Relaxed structures from a DFT study of Mo(NH2)(CO)4 adsorbed on Mo/N-terminated β-Mo2N(001)

They can include metastable forms and reference structures, such as a clean host or a free molecule. Learned potentials proposed many of the starting structures, and made any amorphous part.

A slab (C4H2Mo109N55O4), relaxed in rev-vdW-DF2 with the first 108 atoms held:
174
Lattice="12.7318 0 0 0 12.7318 0 0 0 27.5" pbc="T T F"
Mo 2.132 0 6
Mo 6.376 0 6
Mo 10.62 0 6
Mo 2.132 4.244 6
Mo 6.376 4.244 6
Mo 10.62 4.244 6
Mo 2.132 8.488 6
Mo 6.376 8.488 6
Mo 10.62 8.488 6
N 0.01 0 6.094
N 4.254 0 6.094
N 8.498 0 6.094
N 0.01 4.244 6.094
N 4.254 4.244 6.094
N 8.498 4.244 6.094
N 0.01 8.488 6.094
N 4.254 8.488 6.094
N 8.498 8.488 6.094
Mo 0.01 2.122 6.189
Mo 4.254 2.122 6.189
Mo 8.498 2.122 6.189
Mo 0.01 6.366 6.189
Mo 4.254 6.366 6.189
Mo 8.498 6.366 6.189
Mo 0.01 10.61 6.189
Mo 4.254 10.61 6.189
Mo 8.498 10.61 6.189
Mo 2.132 2.122 7.997
Mo 6.376 2.122 7.997
Mo 10.62 2.122 7.997
Mo 2.132 6.366 7.997
Mo 6.376 6.366 7.997
Mo 10.62 6.366 7.997
Mo 2.132 10.61 7.997
Mo 6.376 10.61 7.997
Mo 10.62 10.61 7.997
N 2.132 0 8.091
N 6.376 0 8.091
N 10.62 0 8.091
N 2.132 4.244 8.091
N 6.376 4.244 8.091
N 10.62 4.244 8.091
N 2.132 8.488 8.091
N 6.376 8.488 8.091
N 10.62 8.488 8.091
Mo 0.01 0 8.185
Mo 4.254 0 8.185
Mo 8.498 0 8.185
Mo 0.01 4.244 8.185
Mo 4.254 4.244 8.185
Mo 8.498 4.244 8.185
Mo 0.01 8.488 8.185
Mo 4.254 8.488 8.185
Mo 8.498 8.488 8.185
Mo 0.01 2.122 9.993
Mo 4.254 2.122 9.993
Mo 8.498 2.122 9.993
Mo 0.01 6.366 9.993
Mo 4.254 6.366 9.993
Mo 8.498 6.366 9.993
Mo 0.01 10.61 9.993
Mo 4.254 10.61 9.993
Mo 8.498 10.61 9.993
N 2.132 2.122 10.088
N 6.376 2.122 10.088
N 10.62 2.122 10.088
N 2.132 6.366 10.088
N 6.376 6.366 10.088
N 10.62 6.366 10.088
N 2.132 10.61 10.088
N 6.376 10.61 10.088
N 10.62 10.61 10.088
Mo 2.132 0 10.182
Mo 6.376 0 10.182
Mo 10.62 0 10.182
Mo 2.132 4.244 10.182
Mo 6.376 4.244 10.182
Mo 10.62 4.244 10.182
Mo 2.132 8.488 10.182
Mo 6.376 8.488 10.182
Mo 10.62 8.488 10.182
Mo 0.01 0 11.99
Mo 4.254 0 11.99
Mo 8.498 0 11.99
Mo 0.01 4.244 11.99
Mo 4.254 4.244 11.99
Mo 8.498 4.244 11.99
Mo 0.01 8.488 11.99
Mo 4.254 8.488 11.99
Mo 8.498 8.488 11.99
N 0.01 2.122 12.084
N 4.254 2.122 12.084
N 8.498 2.122 12.084
N 0.01 6.366 12.084
N 4.254 6.366 12.084
N 8.498 6.366 12.084
N 0.01 10.61 12.084
N 4.254 10.61 12.084
N 8.498 10.61 12.084
Mo 2.132 2.122 12.178
Mo 6.376 2.122 12.178
Mo 10.62 2.122 12.178
Mo 2.132 6.366 12.178
Mo 6.376 6.366 12.178
Mo 10.62 6.366 12.178
Mo 2.132 10.61 12.178
Mo 6.376 10.61 12.178
Mo 10.62 10.61 12.178
N 0.009 4.242 14.037
N 8.493 8.482 14.035
Mo 10.615 8.485 13.991
N 0.012 0.018 14.069
Mo 10.625 0.047 14.146
N 4.254 4.249 14.063
N 8.492 4.245 14.055
Mo 10.606 4.205 14.12
Mo 6.378 4.262 14.15
N 0.002 8.47 14.051
N 4.251 8.49 14.073
N 4.254 12.727 14.059
N 8.502 12.721 14.056
Mo 12.72 2.126 14.242
Mo 2.143 4.271 14.159
Mo 0.045 6.342 14.244
Mo 2.12 8.48 14.166
Mo 6.408 8.495 14.183
Mo 0.031 10.61 14.165
Mo 2.124 12.725 14.155
Mo 6.376 12.714 14.151
Mo 4.223 2.119 14.265
Mo 8.522 2.114 14.269
Mo 4.249 6.368 14.275
Mo 8.484 6.39 14.285
Mo 4.283 10.612 14.26
Mo 8.414 10.588 14.263
Mo 10.644 6.377 15.946
Mo 2.112 2.119 15.981
Mo 6.359 2.13 15.958
Mo 10.616 2.103 15.988
Mo 0.007 4.191 16.019
Mo 8.513 4.232 16.047
Mo 2.042 6.371 16.047
Mo 6.353 6.352 15.976
Mo 6.349 10.627 15.98
Mo 10.688 10.613 15.979
Mo 4.265 0.021 16.059
Mo 4.254 4.202 16.059
Mo 4.296 8.494 16.061
Mo 8.432 8.526 16.148
N 10.638 8.471 16.062
Mo 0.175 8.613 16.077
Mo 2.014 10.635 16.069
Mo 0.031 12.554 16.082
Mo 8.475 12.723 16.051
N 2.16 0.038 16.307
N 6.375 0.005 16.334
N 10.592 0.028 16.296
N 2.126 4.234 16.311
N 6.385 4.242 16.322
N 10.629 4.22 16.271
N 2.269 8.507 16.314
N 6.367 8.494 16.378
C 12.543 10.54 17.049
C 0.223 7.325 18.027
O 11.568 10.38 18.014
O 1.168 6.552 18.16
Mo 11.165 8.162 18.184
N 8.938 8.652 18.27
C 10.58 6.301 18.567
H 8.781 9.589 18.657
H 8.407 8.01 18.867
O 10.224 5.298 19.06
C 11.633 8.148 20.14
O 11.955 8.106 21.248
